DFT results

At the DD-RSH-CAM level, Al on Sn's site in Ca2Al2Sn2O9 in Pbcn shows an ε(2+/+) − Ev of 1.60 eV, an Ec − ε(2+/+) of 5.05 eV, an ε(+/0) − Ev of 2.68 eV, an Ec − ε(+/0) of 3.98 eV, an ε(0/-) − Ev of 2.69 eV and an Ec − ε(0/-) of 3.96 eV. At the HSE06 level, Niᵢ diffusion in BN (boron nitride) (zinc-blende, q = 0) (remark: this method missed its lab check) shows a migration barrier in all three dimensions of 1.21 eV. At the r²SCAN level, the (110) surface of RhZn13 in C2/m (ending in 2 Zn over Zn) shows an E_surf of 1.06 J/m2. At the r²SCAN+rVV10 with HSE06 band edges level, substitutional chlorine on the oxygen site in BiO(IO₃) (bismuth oxyiodate) in Pca2₁, #29 (site 4a at 0.15 0.7 0.23) shows a no-phonon line energy for hole trapping by the defect in charge state -1 of 2.38 eV, a Franck–Condon relaxation energy on hole trapping by the -1 charge state of 0.95 eV, a mean phonon energy Eph for capture of a hole by the -1 charge state of 43 meV, a classical nonradiative hole-trapping barrier (defect charge -1 before capture) of 0.54 eV, a PL peak position for radiative hole capture by the -1 charge state of 1.43 eV and an emission FWHM at 300 K for hole capture in charge state -1 of 0.58 eV. At the r²SCAN+U level, CaMoSiO₅ (1 1 0) in C2/c, #15 (O termination above CaSiO) shows an ESS − EV (filled surface states) of 0.28 eV and a direction-averaged surface stress (tensile positive) of 1.6 N/m. At the r²SCAN level, La₄IrO₇ (2 0 1̄) in C2/m, #12 (O termination above La) shows a direction-averaged surface stress (tensile positive) of 2.8 N/m. At the HSE06 level, Sn₃GeO₅ (0 0 1) in P2₁, #4 (a half-occupied layer of Sn termination above Sn, from the bulk band edges) shows a VBM depth below vacuum of 4.96 eV. According to r²SCAN, copper in an interstitial position next to substitutional magnesium on the silicon site in α-quartz silica in P3₂21, #154 (remark: Mg_Si–Cu_i can rearrange into a lower defect) has an association energy for (Mg_Si–Cuᵢ)⁻ formed from Mg_Si²⁻ + Cuᵢ⁺ (isolated defects minus complex) of 2.91 eV. At the r²SCAN on a learned potential's paths level, Ag migration by the vacancy mechanism in Ag3PO4 in P-43n (charge: 1, path: the easiest that leads in all three directions) shows a migration energy for three-dimensional diffusion of 0.31 eV. According to r²SCAN, the (010) surface of SnB4S7 in Pmn21 (ending in Sn over B2S2) has a depth of empty surface states below the conduction band minimum of 0.80 eV and a direction-averaged surface stress (tensile positive) of -0.2 N/m. At the r²SCAN+rVV10 with HSE06 band edges level, substitutional fluorine on the selenium site in Zn₂TeSe in Cm, #8 (site 2a at 0.18 0 0.05, in the growth that favours it most) shows a formation energy ΔEf with the Fermi level at the center of the bandgap of 1.48 eV. According to r²SCAN+rVV10, a random alloy of CuGaTe0.75Se1.25 in I-42d has a ΔHf of -0.45 eV per atom.